DFT results

| Compound | Case | Functional | Remark | Result |
|---|---|---|---|---|
| otherwise H-covered Si(001)-2×1 | reaction BH2* + H* → BH* + H2(g) (elimination from an adsorbed fragment; the group's H leaves with the other site's H) at neighbouring atoms of two dimers in one row (Ge-BH2 and Ge-H), 2.36 nm² cell | rev-vdW-DF2//r2SCAN+rVV10 | not checked against measurements; a lower path may exist; other bonds change too; the surface rearranged as it relaxed | activation barrier 2.59 eV |
| amorphous SiO2 with 4.1 OH per nm² | reaction O-H* + Si3H8 → O-SiH(SiH3)2* + H2, 1.45 nm² cell | rev-vdW-DF2//r2SCAN+rVV10 | r2SCAN+rVV10 missed its lab check on barriers; one patch of a glass that a learned potential made; the slab has a lower form | transition-state energy relative to the adsorbed state 1.61 eV; transition-state energy referenced to the reactants at infinite separation 0.97 eV |